Calculated properties

When a neutral P atom on As's site in adsorbate-free AlAs(110) (periodic surface cell, 1.36 nm²) is calculated with HSE06-D3(BJ)//r²SCAN+rVV10 (remark: r2SCAN+rVV10 missed its lab check), the segregation energy from the sixth atomic layer to the top atomic layer (negative if favourable) is 0.15 eV, the segregation energy from the sixth atomic layer to the second atomic layer (negative if favourable) is -0.01 eV, the segregation energy from the sixth atomic layer to the third atomic layer (negative if favourable) is 0.03 eV and the segregation energy from the sixth atomic layer to the fourth atomic layer (negative if favourable) is 0.00 eV. When a neutral Si atom on Al's site in adsorbate-free AlAs(110) (periodic surface cell, 1.36 nm²) is calculated with RPBE//r²SCAN+rVV10 (remark: r2SCAN+rVV10 missed its lab check), the segregation energy from the sixth atomic layer to the top atomic layer (negative if favourable) is -0.64 eV, the segregation energy from the sixth atomic layer to the second atomic layer (negative if favourable) is -0.42 eV, the segregation energy from the sixth atomic layer to the third atomic layer (negative if favourable) is -0.38 eV and the segregation energy from the sixth atomic layer to the fourth atomic layer (negative if favourable) is -0.24 eV. We ran HSE06-D3(BJ)//r²SCAN+rVV10 on a neutral Ge atom on Al's site in clean AlSb(110) (1.61 nm² cell) (remark: r2SCAN+rVV10 missed its lab check) and found that its segregation energy from the sixth atomic layer to the top atomic layer (negative if favourable) is -0.75 eV, its segregation energy from the sixth atomic layer to the second atomic layer (negative if favourable) is -0.13 eV, its segregation energy from the sixth atomic layer to the third atomic layer (negative if favourable) is -0.19 eV and its segregation energy from the sixth atomic layer to the fourth atomic layer (negative if favourable) is -0.01 eV. We ran HSE06-D3(BJ)//r²SCAN+rVV10 on a neutral In atom on Ge's site in H-covered Ge(110) (1.36 nm² cell) (remark: r2SCAN+rVV10 missed its lab check) and found that its segregation energy from the sixth atomic layer to the top atomic layer (negative if favourable) is 0.18 eV, its segregation energy from the sixth atomic layer to the second atomic layer (negative if favourable) is -0.01 eV, its segregation energy from the sixth atomic layer to the third atomic layer (negative if favourable) is 0.02 eV, its segregation energy from the sixth atomic layer to the fourth atomic layer (negative if favourable) is -0.02 eV and its segregation energy from the sixth atomic layer to the top atomic layer, with that site's H gone to the gas as ½ H2 (negative if favourable) is -0.37 eV.